Simulation summary

[DFT-PBEsol] Li6MgF8 [Fm-3m], +2% biaxial strain in the (110) plane: elastic strain energy = 2.772 meV per atom, mean biaxial stress (tension positive) = 2.421 GPa
[optB88-vdW] tetragonal Mn₆AuGaC₂ [P4/mmm], +1% (100) biaxial strain (remark: doubtful: it includes the strain energy of another functional's geometry): elastic strain energy = 1.833 meV per atom